Computed values

formula & symmetry & functional & net spin moment [μB per atom] \\
\hline
antimony(III) oxide & Ama2 & DFT (PBE) & 0.00 \\
Cr2YRb4F12 & I4_1md & r²SCAN+U & 0.00 \\
C3O3N3Cl3 & R32 & r²SCAN+D4 & 0.00 \\
TlTaB2O6 & P-3 & DFT (r2SCAN) & 0.00 \\